DFT results

According to HSE06 ΔSCF on r²SCAN geometries, the Li_Ga-F_i complex in gallium nitride (charge -1, atom: N with 1 F at 1.49 Å and 3 Ga at 1.95 to 1.99 Å, 1.5 Å from the defect) (remark: such values missed their lab check) has a N 1s core-level binding energy shift from the defect-free crystal of 2.00 eV. At the r²SCAN ΔSCF on r²SCAN+rVV10 geometries level, an N atom (bonded to 2 C and Sn, and to Ti of the surface) of intact adsorbed Sn(NMe2)4 on pristine TiN(100) (0.86 nm⁻² coverage) (remark: not checked against measurements; at best metastable, as a reacted form is lower) shows a N 1s BE shift vs. N bonded to 2 C and Sn in Sn(NMe2)4(g) (WF of adsorbate-free surface added) of -0.95 eV, an initial-state ΔBE of N 1s (reference: N bonded to 2 C and Sn in Sn(NMe2)4 vapor, work function of the adsorbate-free surface added) of 1.43 eV and a final-state (screening) part of the N 1s shift (relative to N bonded to 2 C and Sn in gaseous Sn(NMe2)4, after adding the adsorbate-free surface's work function) of -2.38 eV. At the PBEsol ΔSCF on r²SCAN+rVV10 geometries level, an N atom (in C6H18N3Si; bonded to 2 C and Si) of reacted SiH(NMe2)3 (split into C6H18N3Si (on N and Si) and H (on N)) on clean (0001) surface of β-Si3N4 (0.67 nm⁻² coverage) (remark: not checked against measurements; the surface is metastable, as it has a lower form; other products may be lower) shows a N 1s core-level shift (CLS) referenced to N with 2 C and one Si as bonded neighbors in the free tris(dimethylamino)silane (3DMAS) molecule of 0.10 eV. According to PBEsol ΔSCF on r²SCAN+rVV10 geometries, an N atom (bonded to 2 C and Si, and to Si of the surface; one of 2 alike) of intact adsorbed SiH2(NEt2)2 on pristine p(2×2)-reconstructed Si(100) with buckled dimers (0.42 nm⁻² coverage) (remark: not checked against measurements; partly dissociated, with a bond stretched by over 18%; at best metastable, as a reacted form is lower) has a core-level N 1s binding-energy shift relative to N bonded to 2 C and Si in gaseous SiH2(NEt2)2 of 0.35 eV. According to HSE06 ΔSCF on r²SCAN+rVV10 geometries, an N atom (bonded to N, and to N of the surface) of intact adsorbed N2O on pristine AlN(10-10) (1.08 nm⁻² coverage) (remark: not checked against measurements) has a N 1s core-electron binding energy shift (ΔCEBE) relative to N bound to N in an isolated N2O molecule of -3.72 eV. At the PBEsol ΔSCF on r²SCAN+rVV10 geometries level, an N atom (in C6H18HfN3; bonded to 2 C and Hf, and to Ti of the surface; one of 2 alike) of reacted Hf(NMe2)4 (split into C6H18HfN3 (on O and Ti) and C2H6N (on Ti)) on bare (110) surface of rutile TiO2 (0.87 nm⁻² coverage) (remark: not checked against measurements; other products may be lower) shows a N 1s core-level shift with respect to N bound to 2 C and Hf in gas-phase Hf(NMe2)4 of 0.88 eV. According to HSE06 ΔSCF on r²SCAN+rVV10 geometries, an N atom (bonded to 2 C and Hf, and to Ga of the surface) of intact adsorbed HfCp(NMe2)3 on amorphous InGaZnO4 with 6.9 OH per nm² (coverage 0.86 per nm²) (remark: not checked against measurements; one small patch, and a learned potential made the glass; the surface is metastable, as it has a lower form) has a N 1s core-level shift (CLS) vs. N bonded to 2 C and Hf in gas-phase CpHf(NMe2)3, averaged over 3 such atoms of 0.50 eV. According to PBEsol ΔSCF on r²SCAN+rVV10 geometries, an N atom (in C8H24N4Ta; bonded to 2 C and Ta, and to Hf of the surface; one of 2 alike) of the adsorbed product of the step O-H* + Ta(NMe2)5 → O-Ta(NMe2)4* + HNMe2 on hydroxylated monoclinic HfO2(001), with 7.6 bridging OH per nm² (coverage 0.95 per nm²) (remark: not checked against measurements; the product may have lower forms) has a N 1s core-level shift vs. N bonded to 2 C and Ta in gas-phase Ta(NMe2)5, averaged over 5 such atoms of -0.06 eV. At the r²SCAN ΔSCF on r²SCAN+rVV10 geometries level, an N atom (in Cl3H2NW; bonded to 2 H and W) of the adsorbed product of the step O-WCl4* + NH3 → O-WCl3(NH2)* + HCl (earlier: WCl5 binds at O-H and loses Cl as HCl) on silanol-terminated SiO2 (α-cristobalite, (101) face) with 4.9 single ≡Si–OH sites per nm² (0.61 nm⁻² coverage) (remark: not checked against measurements; the product may have lower forms) shows a N 1s XPS peak shift in binding energy, referenced to N with 3 bonded H neighbours in NH3 vapour of -1.14 eV, a N 1s XPS shift due to initial-state effects, relative to N with 3 bonded H neighbors in NH3 vapor of 1.56 eV and a screening term in ΔE_B(N 1s) relative to N bound to 3 H in NH3(g) of -2.70 eV. According to r²SCAN ΔSCF on HSE06 geometries, an N atom (bonded to 2 Si at 1.73 to 1.76 Å and 1 Ga at 1.98 Å; 0.0 Å from the defect's centre; 1.3 Å into the amorphous Si3N4 from the interface at the Ga face (0001) of GaN) at an N dangling bond (backed by two Si and one Ga) (charge +1; 1.3 Å into the amorphous Si3N4 from the interface at the Ga face (0001) of GaN) in a stack of slab of GaN with Si3N4-covered polar faces (remark: atoms' shifts narrowly missed their lab check; one small model of the interface; includes a wider rearrangement of the stack; includes this model's interface dipole) has a N 1s XPS chemical shift relative to the average binding energy inside defect-free GaN of 0.38 eV. According to r²SCAN ΔSCF on r²SCAN+rVV10 geometries, an N atom (in C12H33HfN4, which has no bond to the surface; bonded to 2 C and Hf; one of 3 alike) of reacted Hf(NEtMe)4 (turned into C12H33HfN4 (with H from the slab, with no bond to the surface)) on Ru(0001), with a full layer of H in fcc hollows (coverage 0.63 per nm²) (remark: not checked against measurements; other products may be lower; the hole is probably overscreened in this small cell) has a core-level N 1s binding-energy shift (relative to N bonded to 2 C and Hf in gaseous Hf(NEtMe)4, after adding the adsorbate-free surface's work function) of 1.16 eV and a final-state (screening) part of the N 1s shift (relative to N bonded to 2 C and Hf in gaseous Hf(NEtMe)4, after adding the adsorbate-free surface's work function) of -1.07 eV. At the RPBE ΔSCF on r²SCAN+rVV10 geometries level, an N atom (in C6H18N3Si; bonded to 2 C and Si; N-C 1.45 Å, N-Si 1.72 Å) of reacted SiH(NMe2)3 (split into C6H18N3Si (on Si) and H (on Ni)) on bare NiSi (010) substrate (Pnma axes, b < a, c) (0.89 nm⁻² coverage) (remark: not checked against measurements; the thin slab distorts; the surface is metastable, as it has a lower form; other products may be lower; the hole is probably overscreened in this small cell) shows a chemical shift ΔE_b of the N 1s core level, vacuum-referenced by adding the adsorbate-free surface's work function, relative to N bound to 2 C and Si in an isolated HSi(NMe2)3 molecule of 0.04 eV.